DFT results

transition-state theory on r2SCAN+rVV10 predicts that the reaction AlH3(NMe3) → AlH3* + NMe3* (AlH3(NMe3) = trihydrido(trimethylamine)aluminium) at a full inhibitor layer of butanethiol (bound by BuSH → C4H9S* + ½ H2; 6.1 per nm²) on clean copper (111) surface (1.48 nm² supercell, gas pressure 10 Pa) (remark: not checked against measurements; a higher saddle may lie on the way; an unconfirmed saddle; includes a rearrangement of the surface; other bonds change too; the inhibitors move aside, over an unknown barrier; with estimated vibrations) has an Arrhenius activation energy of the reaction from the adsorbed state at 250 °C of 2.14 eV, a log10 of the attempt frequency for reaction from the adsorbed state in s⁻¹ at 250 °C of 12.3, a log10 of the forward rate constant from the adsorbed state (s⁻¹) at 250 °C of -8.3, a common logarithm of the rate coefficient for the reverse process (per second) at 250 °C of -8.4 and a log10 of the reactive sticking coefficient at 250 °C of -23.4.
rev-vdW-DF2//r2SCAN+rVV10 gives the reaction [C4H9S]* + HfCp(OMe)3 → OMe* + [C4H9S]Hf(C5H5)(OMe)2 (HfCp(OMe)3 = (cyclopentadienyl)trimethoxohafnium) at a full inhibitor layer of butanethiol (bound by BuSH + OH* → C4H9S* + H2O; 3.3 per nm²) on amorphous HfO2 with 6.7 OH per nm² (1.19 nm² cell) (remark: not checked against measurements; in the adsorbed product the ligand only bridges to the surface; one patch of a glass that a learned potential made) a final-state energy with products adsorbed, relative to reactants at infinite separation of -0.22 eV.
transition-state theory on rev-vdW-DF2//r2SCAN+rVV10 gives (tert-butylimido)tris(dimethylamido)tantalum adsorbed on a full inhibitor layer of (dimethylamino)trimethylsilane (bound by SiMe3(NMe2) + H* → SiC3H9* + C2H7N; 2.8 per nm²) on a-SiO2 with an OH site density of 4.1 sites/nm² (1.45 nm² supercell, gas pressure 10 Pa) (remark: not checked against measurements; one patch of a glass that a learned potential made; the slab has a lower form; with estimated vibrations) a log10 of the equilibrium fractional coverage of the molecular (non-dissociated) precursor state at 250 °C, ignoring its reactions of -11.1.
transition-state theory on r2SCAN+rVV10 predicts that the reaction CH3S* + H2O → MeSH + OH* at a full inhibitor layer of methanethiol (bound by MeSH → CH3S* + ½ H2; 6.3 per nm²) on clean ruthenium (0001) surface (1.57 nm² supercell, gas pressure 10 Pa) (remark: this method missed its lab check on layers' densities and losses; a higher saddle may lie on the way) has an Arrhenius activation energy of the reaction from the adsorbed state at 250 °C of 1.05 eV, a log10 of the attempt frequency for reaction from the adsorbed state in s⁻¹ at 250 °C of 11.8, a log10 of the forward rate constant from the adsorbed state (s⁻¹) at 250 °C of 1.6, a common logarithm of the rate coefficient for the reverse process (per second) at 250 °C of 12.4 and a log10 of the reactive sticking coefficient at 250 °C of -14.2.
transition-state theory on optB88-vdW//r2SCAN+rVV10 predicts that the reaction Ru(cymene)(chd) → Ru(chd)* + cymene* (Ru(cymene)(chd) = (1,3-cyclohexadiene)(p-cymene)ruthenium) at a full inhibitor layer of butanethiol (bound by BuSH → C4H9S* + ½ H2; 5.6 per nm²), less one molecule per cell, on clean TiN(100) surface (1.78 nm² supercell, gas pressure 10 Pa) (remark: not checked against measurements; a surface atom is drawn up, over an unknown barrier; from a constrained structure, not a true saddle; its electronic state is in doubt; the reference layer relaxed to a lower form; with estimated vibrations) has a log10 of the forward rate constant from the adsorbed state (s⁻¹) at 250 °C of -53.5.
r2SCAN+rVV10 predicts that the reaction Mo(NtBu)2(NMe2)2 → MoC12H30N4(H)* (in which the surface's Si-H bond parts, with what it took from the surface in brackets; Mo(NtBu)2(NMe2)2 = bis(tert-butylimido)bis(dimethylamido)molybdenum) on Si(100)-(2×1), with one H on each dimer atom (2.36 nm² cell) (remark: not checked against measurements) has a final-state energy with products adsorbed, relative to reactants at infinite separation of -0.42 eV.
transition-state theory on optB88-vdW//r2SCAN+rVV10 predicts that the reaction [C8H18O3P]H* + HfCp(NMe2)3 → [C8H18O3P]Hf(C5H5)(NMe2)2* + HNMe2 (HfCp(NMe2)3 = (cyclopentadienyl)tris(dimethylamido)hafnium) at a full inhibitor layer of octylphosphonic acid (bound by OctPO3H2 → PC8H18O3* + ½ H2; 5.4 per nm²) on clean tungsten (110) surface (1.48 nm² supercell, gas pressure 10 Pa) (remark: not checked against measurements; from a constrained structure, not a true saddle; with estimated vibrations) has a log10 of the forward rate constant from the adsorbed state (s⁻¹) at 250 °C of -86.7.
r2SCAN+rVV10 predicts that the reaction Ru(EtCp)2 → C14H17Ru* + H* (by C-H scission; Ru(EtCp)2 = bis(ethylcyclopentadienyl)ruthenium) at a full inhibitor layer of aniline (bound by aniline → C6H6N* + ½ H2; 3.0 per nm²), less one molecule per cell, on clean rhodium (111) surface (A = 0.99 nm² per cell) (remark: r2SCAN+rVV10's magnetism here may be an artefact) has a reacting C–H bond distance at the saddle point of 1.58 angstrom, a reacting H–Rh bond distance at the saddle point of 1.60 angstrom and a reacting C–Rh bond distance at the saddle point of 2.06 angstrom.
transition-state theory on r2SCAN+rVV10 predicts that the reaction Ru(tmm)(CO)3 → Ru(tmm)(CO)2* + CO (Ru(tmm)(CO)3 = tricarbonyl(trimethylenemethane)ruthenium) on hydroxylated rutile SnO2(110), with 4.7 terminal OH and 4.7 bridging OH per nm² (1.29 nm² cell, gas at 10 Pa) (remark: this method missed its lab check on sticking probabilities; sensitive to the slab's thickness; with estimated vibrations) has a lg(r_net / s⁻¹) per site, competing pathways excluded, T = 150 °C of -13.6, a lg(r_net / s⁻¹) per site, competing pathways excluded, T = 250 °C of -11.0, a lg(r_net / s⁻¹) per site, competing pathways excluded, T = 350 °C of -9.1 and a lg(r_net / s⁻¹) per site, competing pathways excluded, T = 450 °C of -7.8.
r2SCAN+rVV10 predicts that the reaction N-H* + Hf(NMe2)4 → N-Hf(NMe2)3* + HNMe2 (Hf(NMe2)4 = tetrakis(dimethylamido)hafnium) at a full inhibitor layer of pinacolborane (bound by HBpin + H* → BC6H12O2* + H2; 1.7 per nm²), less one molecule per cell, on amorphous Si3N4 with 4.3 NH2 and 4.3 NH per nm² (1.16 nm² cell) (remark: not checked against measurements; crowded by its periodic images; its edge-sharing tetrahedra may be unusually reactive; one patch of a glass that a learned potential made; the slab has a lower form) has a ΔE‡ (from the adsorbed state) of 0.22 eV.
rev-vdW-DF2//r2SCAN+rVV10 gives MoO2Cl2 adsorbed on a full inhibitor layer of aniline (bound by aniline → C6H6N* + ½ H2; 3.9 per nm²) on Mo(110) surface covered by half a monolayer of oxygen on triply coordinated sites in a (2×1) pattern (A = 1.82 nm² per cell) (remark: not checked against measurements) a molecular adsorption energy (negative if bound) of -0.45 eV.